First-principles data

crystal	space group	case	functional	average DOS within approximately ±0.4 eV of the Fermi level [states/eV per atom]
La₂Ir₄GaSi₃	P-4m2	neutral vacancy on the Ir sublattice (site 2 of 3), simulation box of 30 atoms	mBEEF	0.553
Ca₃Ag₂Al₉	C2/m	neutral interstitial N atom, simulation box of 28 atoms	DFT-PBEsol	0.269
nickel monoaluminide (NiAl)	P-3m1	substitutional Ga on the Al site (next to 9 Al and 3 Ni), 1 in every 27 substituted	TM	0.937
CaIn3Bi2	C2/c	-	MS-B86bl	0.406
WMn₂	P6₃/mmc	-	BLYP	1.266
Ti₄C₃Ge MAX phase	-	substitutional In on the Ge site, 25% In substitution	r²SCAN+SOC	0.274
Ti₆Ga₂As	P-62m	substitutional Li on the Ga site, 16.7% Li substitution	WC	1.024
RuPdGaAl	Pmmm	substitutional Zn on the Ga site, 1 in every 8 substituted	DFT-PBEsol	0.271